Simulation summary

Crystal	Symmetry	Case	Method	Remark	Result
fluorinated monoclinic HfO2(-111) with a surface F density of 18.3 × 10¹⁴ cm⁻²	-	surface Hf atom (bonded to 5 F and 3 O; 2.0 Å below the adsorbate-free surface's top heavy atom) beside intact adsorbed acetylacetone (enol), areal coverage of 0.76 per square nanometer	r²SCAN on r²SCAN+rVV10 geometries	the surface is metastable, as it has a lower form; a bond of the surface opens	net Bader charge of the hafnium atom in the ground state 2.72 e; Bader charge of Hf with the core hole (hole charge included) 2.90 e
the gas-phase dissociative electron attachment e⁻ + LaOF → LaO⁻ + F	-	-	ωB97M-V//ωB97X-D3(BJ)	not checked against measurements	0 K thermochemical threshold energy 5.23 eV
Nb in place of one Si atom 4.6 Å below the Si-terminated NiSi2(111) surface	-	-	r²SCAN+rVV10 on rescaled rev-vdW-DF2 geometries	the same calculation in rev-vdW-DF2 missed its lab check on pure metals	substitution energy E_sub (Nb on the Si site, elemental solid reference states) 0.87 eV
the gas-phase addition MoO2(acac)2 + HCl → MoO(acac)2(OH)Cl	-	acac: acetylacetonate	transition-state theory with Eckart tunneling on PBE0-D3(BJ)//ωB97X-D3(BJ)	not checked against measurements; part of the path wasn't followed, so the barrier may be higher; may be far slower at low pressure	log₁₀ of the second-order rate constant (cm³ molecule⁻¹ s⁻¹) in the infinite-pressure limit at 100 °C -23.8; log₁₀ of the second-order rate constant (cm³ molecule⁻¹ s⁻¹) in the infinite-pressure limit at 200 °C -21.8; log₁₀ of the second-order rate constant (cm³ molecule⁻¹ s⁻¹) in the infinite-pressure limit at 300 °C -20.5; log₁₀ of the second-order rate constant (cm³ molecule⁻¹ s⁻¹) in the infinite-pressure limit at 400 °C -19.5
gas-phase reaction MoH2Cp2 + Si(OH)(NH2)3 → MoH2(OSi(NH2)3)Cp + CpH	-	second reactant: a molecular model of a silanol on nitride; surface modeled: silicon nitride	r²SCAN-D4//ωB97X-D3(BJ)	not checked against measurements	ΔH of reaction at 298 K 121.7 kJ/mol
interstitial H in amorphous In-Ga-Zn oxide (In:Ga:Zn = 2:1:2)	-	mean over sites, Fermi level at the conduction band minimum, against ½H2	HSE06 (relaxed in HSE06)	a learned potential made the glass; not checked against measurements	ΔEf (charge +1) -0.91 eV; energy of formation at charge -1, taking only the hydride form for charge -1 1.13 eV
β-gallium(III) oxide	-	interstitial O (O_i), charge +1, at a 3-fold site of O, C1 symmetry, atom: the defect's O, with 1 O and 1 Ga as neighbours	r2SCAN	-	on-site IFC along the stiffest principal axis (rest of the lattice fixed) 41.6 eV/Å²; middle eigenvalue of the on-site force-constant matrix with all other atoms held fixed 8.64 eV/Å²; smallest eigenvalue of the on-site force-constant matrix with all other atoms held fixed 4.24 eV/Å²
one Ru interstitial in hydrogenated amorphous silicon carbide, a-SiC:H, at 42% H	-	ensemble mean over amorphous models, lowest-energy site in each	DD-PBE0 on r²SCAN geometries	not checked against measurements; the glass is a bond-switching model	ε(2+/+) − Ev 0.66 eV; ε(+/0) − Ev 0.74 eV; ε(0/−) − Ev 2.96 eV
transformation of HF plus Si(OH)2(CH2SiH3)2 into SiH3(CH3) plus SiF(OH)2(CH2SiH3) under aqueous conditions	-	pure water as a continuum only, non-dissociated solutes at 1 mol/L	LC-ωPBE-D3(BJ)/SMD//B3LYP-D4	checked against only a few measurements; the continuum hydrates HF too weakly	Gibbs free energy change for the reaction at 25 °C -128.8 kJ/mol
reaction Ru(chd)* → Ru* + chd* on Ru(0001)	-	chd: 1,3-cyclohexadiene	rev-vdW-DF2	-	transition-state Ru–C bond length for the bond being broken 2.42 Å; modulus of the imaginary harmonic frequency of the transition structure on a rigid slab 134 cm-1; net Bader charge on the adsorbate in the activated complex -0.36 e; change in forward activation energy on including zero-point energy -0.14 eV
uncoated TiN(100) substrate	-	ordered monolayer of the alkyne C14H26 (R-C≡CH → RCC* + ½ H2, R = dodecyl), 1-molecule cell, 3.74 molecules/nm²	BEEF-vdW on rev-vdW-DF2 geometries	this kind of calculation missed its lab check; such changes were mostly too negative	ΔWF upon coating 0.83 eV
zinc-blende GaAs	F-43m	interstitial Si, charge +2, no free-carrier scattering, 1e20 defects/cm³	HSE06 (partly with r²SCAN force constants) + T-matrix and Boltzmann transport	the same calculation in r2SCAN missed its lab check on dopants that give free carriers; the defect's scattering is probably a little low; from a small supercell, whose images affect the defect strongly	mean phonon-defect scattering rate at 0.5 THz (force-constant perturbation only) 0.0061 ns⁻¹; mean phonon-defect scattering rate at 1 THz (force-constant perturbation only) 0.11 ns⁻¹; mean phonon-defect scattering rate at 1.5 THz (force-constant perturbation only) 1.5 ns⁻¹; mean phonon-defect scattering rate at 2 THz (force-constant perturbation only) 24 ns⁻¹; mean phonon-defect scattering rate at 3 THz (force-constant perturbation only) 75 ns⁻¹; mean phonon-defect scattering rate at 4 THz (force-constant perturbation only) 360 ns⁻¹
hydrolytic Si–N scission by the acid H3O⁺(aq) in a Si(OH)3-NHSi(OH)3 cluster representing silicon nitride	-	microsolvated by 3 extra waters, 1 mol/L etchant, associative route	r²SCAN-D4/SMD//B3LYP-D4	this method missed its lab check; the change with temperature is unreliable; ωB97M-V's Si-N barriers are far below those from measured etch rates	log10 of the Eyring rate constant per bond (s⁻¹) at 80 °C and 1 M etchant 5.7; log10 of the Eyring rate constant per bond (s⁻¹) at 160 °C and 1 M etchant 5.1
one absorbed water molecule (undissociated or split into a hydroxyl pair) in amorphous InGaZnO4 at a reduced mass density of 5.24 g/cm³	-	charge 0, as two hydroxyls, with O bonded to Zn at 2.10 Å, Zn at 2.25 Å, In at 2.26 Å, and O bonded to Ga at 1.93 Å, Zn at 1.95 Å	r2SCAN	a learned potential made the glass	highest harmonic wavenumber of the defect with the host atoms frozen 3748 cm-1; Bader charge averaged over those O atoms -1.26 e
amorphous SiO2 capped with amorphous HfO2	-	Si atom (bonded to 4 O at 1.58 to 1.71 Å; 2.3 Å from the defect's centre; 0.9 Å into the amorphous SiO2 from the interface) at interstitial H (charge +1; 1.7 Å into the amorphous SiO2 from the interface) in a stack	r²SCAN ΔSCF on HSE06 geometries	atoms' shifts narrowly missed their lab check; one small model of the interface; the frozen core made Si's shifts 12% too large in test molecules	ΔEB(Si 2p) referenced to the average line position inside the a-SiO2 layer without the defect -0.03 eV
low-k organosilicate glass (SiCOH) with a 1:3 CH3:Si ratio (Si30C10O55H30 supercell)	-	reaction Si-CH3 + NH3 → Si-NH2 + CH4 of one molecule with one Si-CH3 bond, a single 1.84 Å bond, picked for its low TS energy, between the attacked Si (bound to 3 O, 1 C) and the leaving C (bound to 3 H, 1 Si, angles to the bond 107°, 113°, 114°)	r²SCAN+rVV10	not checked against measurements; the glass is a bond-switching model	reactant complex energy with respect to the isolated molecule and the empty glass -0.07 eV
gas-phase reaction cyclo[CH(CH3)CH2CH2CH2CH2CH2] → cyclo[C(CH3)CH2CH2CH2CH2CH2] + H	-	-	a collision-limit estimate on CCSD(T)//PBE0-D3(BJ) with Lindemann falloff	not checked against measurements	log10 of the upper-bound first-order rate constant (s⁻¹) at 300 °C under 100 Pa of N2 -19.7
a-InGaZnO (In:Ga:Zn = 3:1:2)	-	Zn atom (neighbours O at 1.97, 1.99, 2.00 and 2.25 Å; H at 1.75 Å; nearest metal Zn at 2.89 Å; 1.75 Å from the defect) at interstitial H (charge 0; as H on metal; nearest metals Zn at 1.7 Å, Zn at 1.9 Å, In at 2.7 Å, Ga at 3.1 Å and In at 3.3 Å)	HSE06 on r²SCAN geometries	a learned potential made the glass; the structure isn't a minimum in HSE06; the isotropic part lacks core polarization; this form is never the stable one in HSE06	Fermi contact term a_iso for ⁶⁷Zn -19.6 MHz; ⁶⁷Zn hyperfine principal value (smallest in magnitude) -4.7 MHz; intermediate-magnitude principal value of the ⁶⁷Zn hyperfine tensor -22.6 MHz; zinc-67 principal hyperfine parameter A of largest magnitude -31.4 MHz
bare Si(100), with buckled dimers (p(2×2))	-	one impact of a neutral 5 eV H atom, incident along the normal, aimed at a point 0.1 Å from the highest Si atom, on a line that passes 0.10 Å from Si at the top and 1.82 Å from Si 1.4 Å below the top, slab at 0 K	r²SCAN molecular dynamics	one trajectory, not a mean	E_kin of the remaining atoms at the final time step (76 fs) 0.55 eV; potential-energy increase ΔEp in the final frame, at 76 fs 0.43 eV; total energy absorbed by the damping that represents the bulk at the final time of 76 fs 0.00 eV
polar o-phase (Pca21) ZrO2(001) capacitor with VO2-terminated SrVO3(001) top and bottom electrodes shorted together	-	8 cation planes thick, cubic perovskite SrVO3 strained to fit the film, abrupt single-domain model, polarization counted from cubic fluorite, planes counted from the interface that the polarization points away from	r²SCAN+rVV10	not checked against measurements; the electrode is strained by up to 6.3%; an electrode reconstructed	mean Bader charge per cation in cation plane 7 2.69 e; mean Bader charge per cation in cation plane 8 2.66 e
NH2/NH-terminated amorphous Si3N4 (4.3 NH2/nm², 4.3 NH/nm²)	-	reaction N-H* + Hf(NMe2)4 → N-Hf(NMe2)3* + HNMe2 (Hf(NMe2)4 = tetrakis(dimethylamido)hafnium) at a full inhibitor layer of methanesulfonic acid (bound by MeSO3H + NH2* → CH3SO3* + NH3; 3.4 per nm²), A = 1.16 nm² per cell	optB88-vdW//r²SCAN+rVV10	not checked against measurements; its edge-sharing tetrahedra may be unusually reactive; one patch of a glass that a learned potential made; the slab has a lower form	ETS − E(separated reactants) 1.24 eV; activation barrier from the adsorbed state 2.26 eV; ΔETS = ETS(with inhibitor) − ETS(without inhibitor), best site on each surface 2.18 eV; reaction energy before product desorption, relative to the separated reactants 1.26 eV; overall reaction energy, separated reactants to separated products -0.17 eV
bare NiAl(110)	-	C atom (bonded to O and Mo, and to Ni and Al of the surface; one of 2 alike) of intact adsorbed Mo(CO)6, coverage 1.08 per nm²	RPBE ΔSCF on r²SCAN+rVV10 geometries	its lab check passed, but had no case like this; at best metastable, as a reacted form is lower	C 1s core-electron binding energy (CEBE) from EF on a scale anchored to one measured line 285.37 eV
flat (211) face of RuAl in the CsCl structure, with no adatoms or overlayer	-	(1×1) surface cell	PBEsol + Boltzmann transport	the same calculation in r2SCAN missed its lab check on pure metals	diffusivity of surface scattering, 1 - p (0 if perfectly specular) 0.783; dρ/d(1/t) per surface in the thick-film limit, averaged over transport directions 8.53 μΩ cm nm; dρ/d(1/t) per surface in the thick-film limit, J ∥ [01-1] 7.56 μΩ cm nm; dρ/d(1/t) per surface in the thick-film limit, J ∥ [1-1-1] 9.50 μΩ cm nm; diffuse scattering fraction 1 - p before relaxation (0 for specular scattering) 0.809; resistivity size-effect coefficient per surface, Δρ × t, thick-film limit, diffuse limit (p = 0) 10.89 μΩ cm nm
Ni(dmap) adsorbed on Ni-terminated δ-Ni2Si(100) (axes b < a < c)	-	dmap: 1-dimethylamino-2-propoxide	rev-vdW-DF2	this method missed its lab check	formation energy referenced to solid Ni and gas-phase CH4, H2O, NH3 and H2 2.76 eV
YAG (YAG)	-	As substitutional on Al (AsAl), 16a site, CN = 6 (O), d_avg = 1.92 Å	r²SCAN with HSE06 band edges	-	ZPL for capture of a valence-band hole (initial charge state 0) 3.21 eV; Franck–Condon shift for hole capture at charge 0 1.34 eV; ⟨ħω⟩ (h⁺ capture, initial q = 0) 66 meV; lower bound on the Huang–Rhys factor S for hole capture in charge state 0 20.1; classical barrier ΔEb for non-radiative hole capture in the 0 charge state 0.66 eV; PL band width W(300 K) for hole capture by the 0 state 0.76 eV
O vacancy in the interfacial region between an amorphous Al2O3 film and the ZnO(11-20) substrate	-	0.5 Å into the amorphous Al2O3 from interface 1, total charge +1, reaction: H in the O vacancy → the vacancy + H on a nearby anion	r²SCAN + transition-state theory with a kT/h prefactor	one path at one site in one model; not checked against measurements	log10 kf (kf in s⁻¹, ZPE-corrected) at 125 °C -19.9; log10 kf (kf in s⁻¹, ZPE-corrected) at 400 °C -6.2; log10 kr (s⁻¹, ZPE-corrected, T = 125 °C) 7.3; log10 kr (s⁻¹, ZPE-corrected, T = 400 °C) 9.8
gaseous TiF4(OMe2)	-	name: (dimethyl ether)tetrafluorotitanium	B2GP-PLYP-D3(BJ)//ωB97X-D3(BJ)	not checked against measurements	vertical ionization potential 11.57 eV; adiabatic ionisation potential (AIP) for forming the cation as weakly bound fragments 10.27 eV; EA_vert 0.25 eV; EA (adiabatic) 1.21 eV; negative-ion vertical detachment energy 2.15 eV
a-In-Ga-O (In:Ga = 2:1) containing an H_i defect	-	mean over samples, Fermi level at the conduction band minimum, against ½H2	HISS	a learned potential made the glass; the activation energy is too high, to judge by measurements	E_f + Em (lowest formation energy, long-range migration barrier), q = +1 0.43 eV
amorphous oxide of Ga and Zn in the atomic ratio 1:5	-	O atom (bonded to 5 Zn; 3.92 Å from the defect) at an O vacancy holding one H (charge +1; as H on metal; the missing O was bonded to 4 Zn; nearest metals Zn at 1.7 Å, Zn at 2.1 Å, Zn at 2.8 Å, Zn at 3.2 Å and Zn at 3.6 Å)	r2SCAN	such values missed their lab check; a learned potential made the glass; includes a lasting rearrangement of the glass; the sign means little, as η is near 1	NQCC C_Q for ¹⁷O 1.57 MHz; electric-field-gradient (EFG) asymmetry η 0.90
a-InGaZnO (In:Ga:Zn = 3:1:1)	-	O atom (neighbours In at 2.02 Å (which has 5 O), In at 2.06 Å (6 O), In at 2.09 Å (6 O)), pristine, quenched model 4, 1 eV broadening, energies calibrated against the measured ZnO peak	LAK with a full core hole on r²SCAN geometries	such values missed their lab check; a learned potential made the glass	O K-edge XANES onset energy at σ = 0.25 Mb 531.19 eV; O K-edge XAS centroid (528–548 eV) 538.85 eV; photon energy of the 1st of 4 absorption maxima at the oxygen K edge 532.8 eV; energy of the 2nd of 4 peaks in the O K-edge XANES 537.2 eV; O K-edge XANES peak position (peak 3 of 4) 543.1 eV; O K-edge XAS peak position (4th of 4 peaks) 547.2 eV
the 180° domain wall on (10-10) in wurtzite CuI	-	the zigzag inversion boundary IDB*, at +3% biaxial strain across the polar axis	r2SCAN	not checked against measurements	EDW 47.7 mJ/m²; DW migration barrier (whole wall, one step) 74.4 mJ/m²; domain-to-domain polarization change, ΔP 48.7 μC cm⁻²
a-InGaZnO (In:Ga:Zn = 5:1:3)	-	O atom (bonded to 2 In and 1 Ga; 3.85 Å from the defect) at interstitial H (charge -1; as H on metal; nearest metals In at 1.8 Å, Ga at 2.0 Å, Ga at 2.6 Å, Zn at 2.8 Å and In at 3.4 Å)	HSE06 on r²SCAN geometries	such values missed their lab check; a learned potential made the glass; usually not the lowest form at this charge	NQCC C_Q for ¹⁷O 5.68 MHz